First-principles data

crystal; space group; system; functional; remark; result
gas-phase dissociative ionization e⁻ + YCl3(NHMe2) → YCl3 + HNMe2⁺ + 2 e⁻; -; -; CCSD(T)//ωB97X-D3(BJ); not checked against measurements; E_th (thermochemical, 0 K) 10.05 eV
amorphous Ga-Zn oxide (Ga:Zn = 2:1); -; "O atom (bonded to 2 Ga and 1 Zn; to 1 Ga and 2 Zn without the defect; 3.42 Å from the defect) at interstitial H (charge +1; as a hydroxyl; nearest metals Ga at 2.3 Å, Ga at 2.6 Å, Ga at 2.7 Å, Ga at 3.1 Å and Ga at 3.3 Å)"; LAK on r²SCAN geometries; "such values missed their lab check; a learned potential made the glass; includes a lasting rearrangement of the glass"; ¹⁷O C_Q 5.80 MHz
SiMe3(NMe2) adsorbed on fluorinated α-Al2O3(0001), with 5.1 terminal F and 5.1 bridging F per nm²; -; molecular adsorption, coverage 0.73 nm⁻²; RPBE-D3//r²SCAN+rVV10; "not checked against measurements; a bond of the surface opens"; adsorption energy, negative when adsorption is favourable -1.30 eV
α-cristobalite SiO2(101) surface with 4.9 single silanol groups per nm²; -; "band of the bend of OH bonded to Si (the lower in wavenumber of 2 such; one mode per cell) at the reacting site before the step O-Ru(C5H5)* + H2O + H2O → O-Ru(OH)* + CpH + H2O (earlier: RuCp2 binds at O-H and loses Cp as CpH), lateral cell size 1.6 nm²"; r²SCAN+rVV10; -; assigned motion's contribution to the vibrational band 69 %
the reaction Pt(CH3)3(Cp)* → Pt(CH3)3* + (Cp)* on Si-terminated PtSi(011) (axes b < a < c) precovered with 5.7 Cl per nm²; -; 1.58 nm² cell; rev-vdW-DF2; "the surface itself rearranges; the layer rearranges into a higher form than its reference, and a lower one may exist; DFT didn't follow the whole path"; "breaking Pt-C bond distance at the TS 2.33 Å; rigid-slab imaginary frequency at the first-order saddle point, given as a positive number 40 cm^-1; Q_ads^TS (Bader, net) 0.13 e; ZPE correction to the forward barrier 0.00 eV"
gaseous Sn(vinyl)4; -; name: tetravinyltin; binary-encounter-Bethe (BEB) theory on G0W0 levels//ωB97X-D3(BJ); not checked against measurements; energy of the electron-impact ionisation cross-section maximum 68 eV
CH3OH on iridium(111) with a Me-amd precoverage of 2.5 per nm²; -; 1.61 nm² cell, Me-amd: N,N'-dimethylacetamidinate; rev-vdW-DF2; -; "net Bader charge of the adsorbate -0.08 e; adsorbate-induced work function change 0.12 eV; highest harmonic vibrational frequency of the adsorbate 3324 cm^-1"
crystalline BAs (F-43m) containing 3.12 Ge_B impurities per hundred B sites (1.1×10²¹ cm⁻³); -; neutral dopants arranged periodically, fixed undoped r2SCAN cell, without spin-orbit interaction; r2SCAN; not checked against measurements; "change in VBM energy due to doping, with the host atom cores as reference -0.035 eV; Bloch spectral weight of the VB edge 99 %; Ge contribution to the valence band maximum 1.9 %; E_C(doped) − E_C(undoped) with the host cores aligned -0.113 eV; unfolded weight at the conduction band edge E_c 98 %; Ge contribution to the conduction band minimum 5.0 %"
O vacancy decorated with 2 H atoms near the amorphous Al2O3/amorphous SiO2 interface; -; depth in a-Al2O3 = 5.2 Å, relative to interface 1; r2SCAN; "one site in one model; shallow levels aren't counted; the passivant doesn't stay bonded at the defect; includes a wider rearrangement of the stack"; "preferred charge state for a Fermi level at the valence band top of amorphous Al2O3 4 e; most stable charge state when E_F lies at the CBM of a-Al2O3 0.00 e"
Ge4SeS3; P-1; Se-site C (CSe), ordered alloy; r²SCAN+rVV10; this charge state isn't settled; "shortest C–Ge separation, defect charge 0 1.96 Å; C dopant offset from the lattice site at q = 0 0.37 Å; shortest C–Ge separation, defect charge -2 2.04 Å; C dopant offset from the lattice site at q = -2 0.26 Å"
InGaZnO4 (amorphous, quench rate = 3 K/ps); -; "O atom (of a hydroxyl; neighbours In at 2.14 Å (which has 5 O), In at 2.25 Å (5 O); H at 0.979 Å; 0.98 Å from the defect) at interstitial H (charge +1; as a hydroxyl; nearest metals In at 2.6 Å, In at 2.6 Å, In at 2.6 Å, Zn at 2.7 Å and Zn at 3.0 Å)"; LAK on r²SCAN geometries; "such values missed their lab check; a learned potential made the glass"; "¹⁷O C_Q -5.67 MHz; quadrupolar asymmetry parameter η_Q 0.42"
gas-phase reaction Ru(chd)(CO)2 + HOSiH2OSiH2OH → RuH(OSiH2OSiH2OH)(chd)(CO)2; -; "second reactant: a molecular model of a pair of neighbouring silanols; surface modeled: silica; chd: 1,3-cyclohexadiene"; r²SCAN-D4//ωB97X-D3(BJ); "not checked against measurements; the new group bends back onto the metal, which a surface may not allow"; molar reaction enthalpy Δ_rH at T = 298 K -75.9 kJ mol⁻¹
(10-14) facet of CoCl2; -; ligand transfer Cl* + CF3COOH → CF3COO* + HCl, which hands CF3COO to a top Co atom (originally bonded to 5 Cl), lateral cell area of 1.49 nm²; rev-vdW-DF2//r²SCAN+rVV10; "r2SCAN+rVV10 missed its lab check on barriers; a lower path may exist"; "activation barrier relative to the adsorbed state 0.84 eV; ΔE_TS (relative to the separated reactants) 0.13 eV; activation energy of the reverse reaction, measured from the adsorbed products 0.07 eV; overall barrier height with desorption, max(E_j − E_i) for state j after state i 0.96 eV"
w-Al0.75Sc0.25N with 6.25% O on the anion sublattice and 2.08% compensating vacancies on the cation sublattice; -; (0001) film, biaxial strain ε = +1%, one Al35Sc12N45O3 quasirandom cell, lowest-lying unconstrained +P to −P path found, 48 f.u.; HSE06 on r²SCAN+rVV10 geometries; -; theoretical E_g (at the transition state) 4.2 eV
amorphous Si2N2O with 1.7 × 10¹⁴ NH2/cm², 3.4 × 10¹⁴ OH/cm² and 3.4 × 10¹⁴ NH/cm²; -; etch step (*N)(*O)2SiF + HF(g) + H2O(g) → (*N)(*O)SiF2 + *OH + H2O(g) (HF breaking the Si-O back bond, with H2O as the proton's relay), at the Si initially bonded to F (1.59 Å), O (1.62 Å), O (1.62 Å) and N (1.70 Å), breaking its 1.62 Å bond, 1.18 nm² cell; r²SCAN+rVV10; "its edge-sharing tetrahedra may be unusually reactive; one patch of a glass that a learned potential made; one site of one small amorphous model; the surface is metastable, as it has a lower form"; "r(Si–F) (newly formed bond, product) 1.58 Å; r(O–H) (newly formed bond, product) 0.96 Å"
clean Si(100) (p(2×2), buckled dimers); -; one impact of a neutral 25 eV Xe atom, impacting along the normal, in-plane distances 1.79 Å from the uppermost Si and 0.84 Å from an Si 1.4 Å below the top, at 0 K, when the force on the projectile peaks; RPBE on r²SCAN geometries; "not checked against measurements; one trajectory, not a mean"; potential energy U, with U = 0 for the slab at rest and the projectile infinitely far away 6.84 eV
isolated Ag atom dissolved in a-SiO2 (OH:Si = 1:6); -; for q = +2, averaged over cells with only the lowest-energy site of each counted; r2SCAN; "the glass is a bond-switching model; an electronic state is unsure"; "Bader partial charge of silver 1.09 e; total magnetic moment 1 μB"
4H-SiC; -; Ti–C complex (Ti_Si–C_i), polytype 4H, quasicubic (k) Si lattice site, defect charge +1, total spin 1/2, point group ≈ Cs; HSE06; this charge is never the stable one; "net spin magnetization summed over all C sites 0.59 electrons; net spin magnetization summed over all Si sites 0.12 electrons; net spin magnetization summed over all Ti sites 0.29 electrons"
the gas-phase protolysis BCl3 + HBr → BBrCl2 + HCl; -; -; transition-state theory with Eckart tunneling on CCSD(T)//ωB97X-D3(BJ); "the same calculation in ωB97M-V missed its lab check on rates; its basis overbinds saddles with such heavy atoms, so the barrier is probably too low"; "log10 rate constant (cm3 molecule-1 s-1, 100 °C, high-P limit) -27.0; log10 rate constant (cm3 molecule-1 s-1, 200 °C, high-P limit) -24.0; log10 rate constant (cm3 molecule-1 s-1, 300 °C, high-P limit) -22.0; log10 rate constant (cm3 molecule-1 s-1, 400 °C, high-P limit) -20.5"
A-La2O3; -; N–N complex (NO–NO), charge +3, spin 1/2, on the O site with 4 La at a mean 2.39 Å and the O site with 4 La at a mean 2.39 Å, about Ci symmetry, nucleus: La with 6 O at 2.34 to 2.71 Å and 1 N at 2.98 Å, 2.98 Å from the atom with the most spin, mean of 2 alike; HSE06; -; atomic spin population (Voronoi partitioning) 0.000 electrons
In-Ga-Zn oxide (amorphous, 3:1:1 metal atomic ratio); -; "H atom (of a hydroxyl; nearest O at 1.031 and 1.44 Å; its O has Zn at 2.01 Å (which has 4 O), Zn at 2.13 Å (4 O), In at 2.28 Å (5 O)) at interstitial H (charge -1; as a hydroxyl; nearest metals Zn at 2.3 Å, In at 2.5 Å, Zn at 2.5 Å, In at 2.7 Å and In at 3.0 Å)"; r2SCAN; "such values missed their lab check, which had only other elements; a learned potential made the glass; metals trap two of the electrons, and in HSE06 such forms are almost never as stable as charge +1"; "²H quadrupolar coupling constant (C_Q) 0.134 MHz; quadrupolar asymmetry parameter η_Q 0.12"
beryllium-doped Hf0.5Zr0.5O2 in the polar Pca2_1 phase, Be on 3.12% of cation sites with compensating V_O on 1.56% of O sites; -; polar-phase (001) in-plane lattice, ε_∥ = -2%, this phase in its lowest-energy epitaxial orientation, single quasirandom Zr16Hf15BeO63 supercell; r²SCAN+rVV10; -; "unit-cell volume per cation site 33.42 Å^3; in-plane film stress, averaged over the two in-plane directions (tensile > 0) -1.5 GPa"
bare monoclinic HfO2(-111); -; "C atom (bonded to H, 2 C and Mg; one of 3 alike) of intact adsorbed MgCp2, coverage 0.76 per nm²"; r²SCAN ΔSCF on r²SCAN+rVV10 geometries; "not checked against measurements; partly dissociated, with a bond stretched by over 18%"; "C 1s binding energy shift relative to C bonded to H, 2 C and Mg in gas-phase MgCp2 -0.69 eV; initial-state contribution to the C 1s core-level shift relative to C bonded to H, 2 C and Mg in gaseous MgCp2 0.59 eV; ΔBE_final(C 1s) vs. C bonded to H, 2 C and Mg in gas-phase Mg(C5H5)2 -1.28 eV"
hydrogen-terminated Si0.5Ge0.5 (100)-(2×1) with singly capped dimer atoms, modified by adding 1.6 × 10¹⁴ cm⁻² of HCl; -; recoil ejection of H from the surface, outward normal impulse on the hydrogen atom, bound to 1 surface germanium atom and recessed 0.49 Å from the highest atom, 1.22 nm² simulation cell at 0 K; r²SCAN+rVV10 on r²SCAN geometries; not checked against measurements; neutral H removal energy at frozen geometry 3.19 eV